First-principles data

* GeSe with an amorphous structure, one H2O molecule, most stable location in one simulation box, center-to-nearest-atom distance in undisturbed glass: 2.92 Å, shortest contact: H···Se 2.56 Å: r2SCAN+rVV10 (remark: not checked against measurements; a learned potential made the glass) binding energy of the dissolved species in the host (free gas as zero, negative if bound) -0.54 eV, zero-point energy (ZPE) contribution to the energy of solution 0.06 eV
* Au at the Σ9 symmetric tilt boundary with GB plane (221) and tilt axis [1-10] in bcc Mo, lowest-energy site, one solute atom per 0.89 nm²: r2SCAN shortest Au-Mo distance from the solute 2.60 angstrom, Bader charge of solute Au -1.26 e, Voronoi cell volume of the Au solute 16.9 Å3
* ferroelectric orthorhombic hafnium dioxide, zirconium dopant on a hafnium site paired with a carbon dopant on an oxygen site, charge -1, spin 1/2, on the O site with 4 Hf at a mean 2.18 Å, about C1 symmetry, nucleus: O with 4 Hf at 2.12 to 2.27 Å, 2.53 Å from the atom with the most spin: r2SCAN on HSE06 geometries (remark: this charge is never the stable one; the electron may be partly the host's own; in a test radical the isotropic part was over 25% off the all-electron value) isotropic part of the ¹⁷O hyperfine tensor -35.9 MHz, axial component of the ¹⁷O hyperfine tensor, (A∥ − A_iso)/2 -10.6 MHz
* orthorhombic silicon carbodiimide nitride (No. 41), cobalt interstitial: G0W0 from r2SCAN + r2SCAN relaxation energies (remark: a lower state may be missing; less sure for a partly filled d or f shell; an unsure finite-size correction; the carriers may be the host's own; a charge may not be stable; the host's gap may be too narrow; not converged with the cell's size; not checked against measurements) (2-/3-) thermodynamic transition level above the valence band edge 6.00 eV
* zinc-blende gallium(III) phosphide (No. 216), arsenic dopant on a gallium site, overall spin moment 0 μB when the defect charge is 0, 1 μB when it is -1: DD-r2SCAN (remark: such values missed their lab check) ΔE_rel at q = 0, initial geometry q = -1 0.67 eV, dimensionless Huang–Rhys coupling constant S for the defect relaxing in charge state 0 from its charge -1 geometry 38, ħΩ (charge 0, 0/-1 configuration coordinate) 17 meV, ħΩ (charge -1, 0/-1 configuration coordinate) 9 meV
* amorphous InGaZnO_x (In/Ga/Zn molar ratio 5/1/6), O atom (neighbours Ga at 1.92 Å (which has 5 O), Zn at 2.02 Å (4 O), In at 2.20 Å (4 O), In at 2.21 Å (6 O); 3.21 Å from the defect) at an O vacancy holding one H (charge -1; as H on metal; the missing O was bonded to 2 In and 2 Zn; nearest metals Zn at 1.8 Å, In at 1.9 Å, In at 1.9 Å, Zn at 2.5 Å and Zn at 3.1 Å): HSE06 ΔSCF on r2SCAN geometries (remark: not checked against measurements; a learned potential made the glass; the structure isn't a minimum in HSE06; metals trap two of the electrons, and in HSE06 such forms are almost never as stable as charge +1; without the cell's charged background, about 0.2 eV higher per unit of positive charge) XPS chemical shift ΔE_b of the O 1s level relative to its mean in the defect-free film 0.77 eV
* hexagonal tantalum mononitride (No. 187), self-supporting film (orientation (0001), thickness 1.3 nm), 9 atomic layers thick, Ta-terminated top and bottom, top side covered with 6.7 ordered O adatoms per nm², current in the [11-20] direction at 300 K: r2SCAN (remark: not checked against measurements; a slightly lower magnetic state may exist) ballistic-limit G/W (chemical potential shift Δμ = -0.2 eV) 9.16 G₀/nm, ballistic-limit G/W (chemical potential shift Δμ = -0.1 eV) 8.97 G₀/nm, ballistic-limit G/W (chemical potential shift Δμ = +0.1 eV) 6.76 G₀/nm, ballistic-limit G/W (chemical potential shift Δμ = +0.2 eV) 5.58 G₀/nm
* CH₃O(ads) on PF₃-precovered Ru(0001) with a PF₃ areal density of 2.9 × 10^14 cm⁻², slab cell with a surface area of 1.02 nm²: rev-vdW-DF2 (remark: this method missed its lab check on clean surfaces) ΔE_f (vs. CH₄(g), H₂O(g), H₂(g)) 0.30 eV, shift in adsorption energy vs. the clean surface (positive if weaker) -0.04 eV
* amorphous InGaZnO_x (In/Ga/Zn molar ratio 1/2/1), metal atom (of those within 4 Å) whose 1s level changes most at an O vacancy (charge +2): LAK ΔSCF on r2SCAN geometries (remark: not checked against measurements; a learned potential made the glass; some sites aren't minima in HSE06; some sites include a lasting rearrangement of the glass) 1σ spread of the Ga 2p core-level binding-energy shift over 16 sites where that atom is Ga 0.31 eV, 1σ spread of the In 3d core-level binding-energy shift over 6 sites where that atom is In 0.51 eV
* unpassivated clean GaAs(110) surface, reaction Bi(CH3)3(g) → Bi(CH3)2* + CH3* (dissociative adsorption; Bi(CH3)2 goes to the As atom and CH3 to the Ga atom) at two bonded surface atoms (bare Ga and bare As), in-plane supercell area 1.35 nm²: r2SCAN+rVV10 transition-state interatomic distance of the Bi–As bond made in the reaction 3.21 angstrom, transition-state interatomic distance of the C–Ga bond made in the reaction 2.08 angstrom, transition-state interatomic distance of the Bi–C bond broken in the reaction 2.88 angstrom, lower bound on the size of the imaginary frequency along the reaction coordinate at the TS 95 cm^-1
* 4H-silicon carbide (No. 186), titanium dopant on a silicon site paired with an oxygen dopant on a carbon site, 4H polytype, charge +1, spin 1/2, on the hexagonal site of C and the quasi-cubic site of Si, about Cs symmetry, nucleus: Si with 4 C at 1.86 to 1.91 Å, 3.24 Å from the atom with the most spin: PBEsol on HSE06 geometries site spin magnetisation (Voronoi-cell integration) 0.016 electrons
* aqueous-phase reaction of two molecules of HF with the low-k SiCOH model cluster Si(OH)F₂–CH₃ that breaks the Si–C bond, associative mechanism, 3 additional explicit waters, preformed etchant complex at 1 mol/L: PBE0-D3(BJ)/SMD//B3LYP-D4 (remark: this method missed its lab check; a structure keeps a stray imaginary mode) Gibbs energy of the first transition state relative to the separated reactants (2 Si-F bonds form and 3 H transfers, 25 °C) 145.6 kJ/mol
* (110)-oriented germanium in which every top surface atom carries one H atom, etch step (*Ge)GeF3 → *GeF + GeF2(g) (GeF2 leaving; once the site has reacted with 2 HF), A_cell = 1.36 nm²: transition-state theory on r2SCAN+rVV10 (remark: this method missed its lab check on barriers) log10 of the barrier-crossing rate constant in s⁻¹ at 25 °C 1.0, log10 of the barrier-crossing rate constant in s⁻¹ at 250 °C 6.3, log10 of the barrier-crossing rate constant in s⁻¹ at 600 °C 9.1
* glassy Ga₂O₃, O atom (bonded to 3 Ga; 3.68 Å from the defect) at an O vacancy (charge +2; the missing O was bonded to 3 Ga; nearest metals Ga at 1.6 Å, Ga at 2.1 Å, Ga at 2.2 Å, Ga at 3.1 Å and Ga at 3.3 Å): HSE06 on r2SCAN geometries (remark: such values missed their lab check; a learned potential made the glass; includes a lasting rearrangement of the glass) ¹⁷O quadrupole coupling C_Q (eQV_zz/h) 6.39 MHz
* amorphous InGaZnO_x (In/Ga/Zn molar ratio 10/1/1), O atom (bonded to 2 In and 1 Ga; 2.99 Å from the defect) at interstitial H (charge -1; as a hydroxyl; nearest metals In at 2.4 Å, In at 2.5 Å, In at 2.7 Å, In at 2.9 Å and Ga at 3.2 Å): r2SCAN (remark: not checked against measurements; a learned potential made the glass; it may ionize in a larger cell; metals trap two of the electrons, and in HSE06 such forms are almost never as stable as charge +1; includes a lasting rearrangement of the glass; without the cell's charged background, about 0.2 eV higher per unit of positive charge; with the core hole its sign may differ) initial-state O 1s core-level binding energy shift relative to the O average in the defect-free film -0.29 eV, defect-induced initial-state shift in the O 1s binding energy of the same atom -0.15 eV
* amorphous InGaO_x (In/Ga = 3/1), O atom (of those within 4 Å) whose 1s level changes most at an O vacancy (charge 0): r2SCAN with half a core hole (remark: such values missed their lab check; a learned potential made the glass; some sites may ionize in a larger cell; some sites aren't minima in HSE06; some sites include a lasting rearrangement of the glass) photon energy at which the O K-edge absorption cross-section rises to 0.25 Mb (mean of 28 sites, 1 eV broadening, calibrated on the experimental ZnO peak) 531.19 eV, minimum O K-edge absorption onset over 28 sites (cross-section threshold 0.25 Mb, 1 eV broadening, calibrated to the measured ZnO peak) 529.41 eV, maximum O K-edge absorption onset over 28 sites (cross-section threshold 0.25 Mb, 1 eV broadening, calibrated to the measured ZnO peak) 532.06 eV, spread (1 s.d.) of the X-ray absorption onset at the oxygen K edge among 28 sites 0.53 eV, mean O K-edge leading-edge position at 0.25 Mb for the 10 sites with 2 In and 1 Ga in the first coordination shell (1 eV broadening, calibrated to the experimental ZnO peak position) 531.31 eV, mean O K-edge leading-edge position at 0.25 Mb for the 3 sites with 2 In and 2 Ga in the first coordination shell (1 eV broadening, calibrated to the experimental ZnO peak position) 531.34 eV
* GaF3(01-12) at its sixfold site, reaction GaBr* + F* + SiBr4(g) → GaBr2* + SiFBr3(g) at a top Ga atom (originally bonded to 6 F), 2.01 nm² cell: RPBE//r2SCAN+rVV10 (remark: not checked against measurements; a state may be metastable) energy of reaction for ligand uptake -0.08 eV
* amorphous SiO2 with 4.1 OH per nm², reaction (O)2Al(OiPr)* + H2O → (O)2Al(OH)* + iPrOH (co-reactant's ligand exchange; following O-H* + AlMe2(OiPr) → O-AlMe(OiPr)* + CH4 and then O-H* + O-AlMe(OiPr)* → (O)2Al(OiPr)* + CH4; the grafted Al is bonded to two O, one OH and one Si of the surface), 1.45 nm² cell: r2SCAN+rVV10 (remark: not checked against measurements; includes a rearrangement of the surface; one patch of a glass that a learned potential made) energy change on reactant adsorption (adsorbed minus separated) -1.28 eV
* amorphous InGaZnO_x (In/Ga/Zn molar ratio 2/3/1), 11 non-hydroxyl O atoms (those within 4 Å of the defect) at interstitial H (charge -1; as a hydroxyl; nearest metals Ga at 2.5 Å, In at 2.7 Å, Ga at 2.9 Å, In at 2.9 Å and Ga at 3.1 Å): r2SCAN (remark: not checked against measurements; a learned potential made the glass; metals trap two of the electrons, and in HSE06 such forms are almost never as stable as charge +1; without the cell's charged background, about 0.2 eV higher per unit of positive charge) mean O 1s ΔBE (initial state, same atoms, defective minus defect-free) -0.07 eV
* wurtzite gallium(III) nitride, hydrogen interstitial paired with a silicon dopant on a gallium site, overall spin moment 1 μB when the defect charge is +1, 0 μB when it is 0: DD-r2SCAN + one-dimensional multiphonon theory with HSE06 coupling (remark: one charge is never the lowest (negative U); the pair isn't bound at some charges; from an extrapolated curve; such values missed their lab check badly, and real capture can be far faster) direct non-radiative multiphonon capture cross-section for holes at 300 K, defect initially in charge state 0 1.5e-15 cm²
* α-aluminium oxide, mercury dopant on an aluminum site, charge 0, spin 1/2, about C1 symmetry, nucleus: O with 3 Al at 1.83 to 1.96 Å and 1 Hg at 2.28 Å, 2.69 Å from the atom with the most spin: HSE06 ¹⁷O A-tensor eigenvalue of smallest magnitude 0.89 MHz, ¹⁷O principal hyperfine coupling constant (middle by magnitude) 1.00 MHz, principal component of A(¹⁷O) with the largest absolute value -42.7 MHz, core spin-polarisation contribution to A_iso(¹⁷O) 12.0 MHz
* alpha-quartz germanium oxide (No. 152), aluminum dopant on a germanium site, charge +1, spin 1, about C2 symmetry, nucleus: O with 1 Al at 1.84 Å and 1 Ge at 1.86 Å, with the most spin, mean of 2 alike: r2SCAN on HSE06 geometries (remark: in a test radical the isotropic part was over 25% off the all-electron value) isotropic part of the ¹⁷O hyperfine tensor -43.6 MHz, axial component of the ¹⁷O hyperfine tensor, (A∥ − A_iso)/2 -55.7 MHz
* substitutional Ta on Al sites at the Σ5 (310)[001] STGB in L1₂ Al₃Sc, GB solute coverage = 0.95 atoms nm⁻²: r2SCAN (remark: not checked against measurements) ΔE_seg, most stable site, referenced to the like site in bulk Al₃Sc (negative for binding) -1.51 eV
* amorphous InZnO_x (In/Zn = 1/2), O atom (neighbours Zn at 1.97 Å (which has 4 O), Zn at 1.98 Å (4 O), Zn at 1.99 Å (5 O), In at 2.20 Å (5 O); 2.56 Å from the defect) at interstitial H (charge -1; as H on metal; nearest metals Zn at 1.8 Å, In at 1.9 Å, In at 2.3 Å, Zn at 2.8 Å and Zn at 3.2 Å): LAK ΔSCF on r2SCAN geometries (remark: not checked against measurements; a learned potential made the glass; usually not the lowest form at this charge; includes a lasting rearrangement of the glass; without the cell's charged background, about 0.2 eV higher per unit of positive charge) XPS chemical shift ΔE_b of the O 1s level relative to its mean in the defect-free film 0.00 eV